Computed values

1. AgF6Ti in P21/c, #14: r²SCAN+U formation energy -2.7 eV per atom